- Ba3Sc2O5Cl2 (I4/mmm): r²SCAN0 formation energy -3.4 eV atom⁻¹
- BaGdMo2O6 (P21): r²SCAN+U formation energy -2.7 eV atom⁻¹
- NiAs-type VP: r2SCAN meta-GGA largest atomic magnetic moment 1.14 μ_B, saturation magnetization 0.00 T, abs(P(EF)) 0.0 %, E(lowest non-FM order) − E(FM) -61 meV per magnetic atom
- K2S2O7 (C2/c): r2SCAN meta-GGA formation energy -1.8 eV atom⁻¹ [experiment: formation enthalpy = -1986.6 kJ/mol, or -1.8718 eV/atom (298 K)]
- Ta5Si3N (P63/mcm): r2SCAN meta-GGA cell volume per atom 14 Å3/atom
- Sr2LuSbO6 (C2/m): r2SCAN meta-GGA computed smallest direct band-gap energy Eg,dir 4.65 eV
- zinc blende MgTe: r²SCAN+rVV10 B0 39 GPa
- CaMn2F6 (Immm): r2SCAN meta-GGA magnetic moment per atom 0.0 μB per atom
- ZrTaN3 (Pnma): r2SCAN meta-GGA cell volume per atom 11 Å3/atom
- Mn2Sb6Se11 (P-3m1): r²SCAN+rVV10 formation energy -0.4 eV atom⁻¹
- EuGa2 (P63/mmc): DFT (PBE) formation energy -0.6 eV atom⁻¹
- RbCdSb (P63/mmc): r²SCAN+rVV10 magnetic moment per atom 0.0 μB per atom
- KInSnS4 (P21/m): DFT (PBE) cell volume per atom 28 Å3/atom
- YMg2Ni (Cmcm): DFT (PBE) formation energy -0.2 eV atom⁻¹
- CuFeO2 (I-42d): r²SCAN+U density 5.36 g/cm³ [experiment: CuFeO2 (delafossite, R-3m): density = 5.41 g/cm³ (natural mineral)]
- TbReSi2 (Cmcm): DFT (PBE) formation energy -0.5 eV atom⁻¹
- MnB2O4 (I-4): HSE06 hybrid DFT computed bandgap energy 5.9 eV
- Cd2MnUO6 (C2/c): PBE+U largest atomic magnetic moment 4.23 μ_B, saturation magnetization 0.00 T, E(lowest non-FM order) − E(FM) -1 meV per magnetic atom
- PbFeSbBr7 (P-1): r²SCAN+rVV10 formation energy -0.7 eV atom⁻¹
- CmBO3 (P21): r2SCAN meta-GGA largest atomic magnetic moment 6.42 μ_B, saturation magnetization 0.00 T, E(lowest non-FM order) − E(FM) -4 meV per magnetic atom
- KPtO2 (P2/m): r²SCAN+rVV10 magnetic moment per atom 0.0 μB per atom
- La2Ir9Be4Pb2 (P6/mmm): r2SCAN meta-GGA B0 160 GPa
- NaBaAs (Pnma): r²SCAN+rVV10 formation energy -1.1 eV atom⁻¹
- La4O4SeS (P2/c): DFT (PBE) density 5.93 g/cm³, decomposition energy ΔEd (compound minus competing phases) 4 meV atom⁻¹, cohesive energy 6.63 eV atom⁻¹
- Sn5As2Te8 (P-3m1): HSE06 hybrid DFT computed bandgap energy 0.0 eV
- Ni(NH3)2Br2 (Cm): r²SCAN+rVV10 computed bandgap energy 2.0 eV
- ordered Cs0.75Li0.25Pb (P-4m2): r2SCAN meta-GGA density 5.40 g/cm³, cohesive energy 2.22 eV atom⁻¹
- RbAuCO3 (Pmma): HSE06+D3 computed smallest direct band-gap energy Eg,dir 2.00 eV, density 5.90 g/cm³
- Ca2NiFeO4 (I4/mmm): r2SCAN meta-GGA magnetic moment per atom 0.5 μB per atom
- AuAlSe2 (I-42d): DFT (PBE) cell volume per atom 25 Å3/atom
- Rh4Ge3Sb6Te3 (R3): r2SCAN meta-GGA formation energy -0.4 eV atom⁻¹
- CsAg2P (I41/amd): HSE06 hybrid DFT computed bandgap energy 2.0 eV